Simulation summary

## Ca2Rh2Al [C2/c], spin-orbit: if heavy
phonons alone in r2SCAN, at 300 K results
intrinsic (phonon-limited) resistivity ρ at 300 K: 22.22 μΩ·cm
electron λ_mfp(300 K): 10.2 nm